{"formula": "Fe5GaGe2", "sg": "I4/mmm", "xc": "r2SCAN", "Ga local moment [μ_B]": -0.06, "Ge local moment [μ_B]": -0.06}
{"formula": "Hf2Co2Zn", "sg": "Immm", "xc": "r2SCAN", "total DOS at the Fermi energy calculated with SOC [per eV per atom]": 0.49, "E_coh with spin-orbit coupling [eV atom⁻¹]": 4.85}
{"formula": "YRu2As2", "sg": "I4/mmm", "xc": "r2SCAN", "reflection dip wavelength λ_dip [nm]": 530, "reflectance at the dip minimum [%]": 41}
{"formula": "CaFeSi₂O₆ hedenbergite", "xc": "r2SCAN+U", "electron m* (∥ c) [m0]": 5.5, "electron mass parallel to the b-axis [m0]": 13, "effective electron mass along a* [m0]": 15}
{"formula": "Hf₃Pt₂AuZn₃", "sg": "P6̄2m", "xc": "r2SCAN", "B0 [GPa]": 160}
{"formula": "Cs₂NaFeF₆", "sg": "Fm3̄m", "xc": "HSE06", "calculated min. direct gap [eV]": 5.31}
{"formula": "Ca₂Pt₄Ge₃Si", "sg": "P4̄m2", "xc": "r2SCAN", "ρ × λ (worst axis) [×10⁻¹⁶ Ω m²]": 90.7}
{"formula": "Ba₂InAl₇", "sg": "P4̄m2", "xc": "r2SCAN", "R at λ = 450 nm [%]": 65, "R at λ = 550 nm [%]": 61, "R at λ = 633 nm [%]": 60, "R at λ = 650 nm [%]": 60}